DFT results

1. interstitial H near the interface of SiO2 on Si0.75Ge0.25(001) strained to Si, 6.8 Å from interface 2 on the Si0.75Ge0.25 side, q = +1: bonded to 1 Ge and 1 Si, q = -1: bonded to 1 Si: HISS (remark: one site in one model; its depth differs with its charge; the same calculation in HSE06 missed its lab check) trap energy ET − EV for the +1/-1 transition, with respect to the Si0.75Ge0.25 valence band 0.72 eV